Computed values

HfSiO4 (space group I41/amd, no. 141), pair made of a substitutional phosphorus impurity at the silicon site and an oxygen vacancy defect, charge 0, spin 1/2, about Cs symmetry, nucleus: Hf with 7 O at 2.11 to 2.26 Å, with the most spin by r2SCAN on HSE06 geometries (remark: this charge is never the stable one) => ∫(ρ↑ − ρ↓) dV over the atom's Voronoi cell 0.346 electrons
ordered Hf0.5Zr0.5O2 (space group Pc, no. 7), substitutional tungsten impurity at the hafnium site, polar orthorhombic phase, Hf and Zr in alternate (001) planes, charge -1, spin 3/2, about C1 symmetry, nucleus: W with 6 O at 2.06 to 2.21 Å, part of the defect and with the most spin by DD-PBE0 on HSE06 geometries => ∫(ρ↑ − ρ↓) dV over the atom's Voronoi cell 2.175 electrons
hexagonal La2O3, pair made of a substitutional silicon impurity at the lanthanum site and the oxygen self-interstitial, charge +2, spin 1/2, about Cs symmetry, nucleus: Si with 4 O at 1.65 to 1.68 Å, part of the defect, 2.96 Å from the atom with the most spin by PBEsol on HSE06 geometries => ∫(ρ↑ − ρ↓) dV over the atom's Voronoi cell -0.001 electrons
α-Al2O3 (space group R-3c, no. 167), tantalum at an interstitial site, charge -1, spin 1, about C1 symmetry, nucleus: Ta with 5 O at 2.14 to 2.23 Å and 2 Al at 2.34 Å, part of the defect and with the most spin by HSE06 (remark: this charge is never the stable one; the ground state is unsure) => ∫(ρ↑ − ρ↓) dV over the atom's Voronoi cell 1.227 electrons, spin-up minus spin-down s occupation in the atom's PAW sphere 0.198 electrons, PAW-sphere p spin population of the atom 0.004 electrons, atomic d spin population ρ_d (PAW sphere) 1.141 electrons, f component of the site's PAW-sphere spin magnetisation 0.001 electrons
4H-SiC, rhodium at an interstitial site, 4H polytype, charge 0, spin 1/2, about C1 symmetry, nucleus: Rh with 4 C at 1.96 to 2.21 Å and 6 Si at 2.14 to 2.57 Å, part of the defect, 1.96 Å from the atom with the most spin by r2SCAN on HSE06 geometries => ∫(ρ↑ − ρ↓) dV over the atom's Voronoi cell 0.237 electrons
Ge, pair made of a substitutional bismuth dopant and a substitutional phosphorus dopant, at the measured lattice, charge +1, spin 1/2, about Cs symmetry, nucleus: Ge with 4 Ge at 2.44 to 2.45 Å, 8.35 Å from the atom with the most spin, mean of 2 alike by HSE06 (remark: this charge is never the stable one) => ∫(ρ↑ − ρ↓) dV over the atom's Voronoi cell 0.019 electrons, spin-up minus spin-down s occupation in the atom's PAW sphere 0.004 electrons, PAW-sphere p spin population of the atom 0.006 electrons, atomic d spin population ρ_d (PAW sphere) 0.001 electrons
beta-Ga2O3, pair made of a substitutional carbon impurity at the oxygen site and a substitutional carbon impurity at the oxygen site, charge +1, spin 1/2, on the O site with 3 Ga at a mean 1.91 Å and the O site with 3 Ga at a mean 1.91 Å, about Ci symmetry, nucleus: C with 1 C at 1.30 Å and 2 Ga at 1.97 to 2.13 Å, part of the defect and with the most spin, mean of 2 alike by r2SCAN on HSE06 geometries => ∫(ρ↑ − ρ↓) dV over the atom's Voronoi cell 0.226 electrons
MgO, substitutional copper impurity at the magnesium site, charge +1, spin 1, about Oh symmetry, nucleus: Cu with 6 O at 2.03 Å, part of the defect and with the most spin by r2SCAN on HSE06 geometries => ∫(ρ↑ − ρ↓) dV over the atom's Voronoi cell 0.969 electrons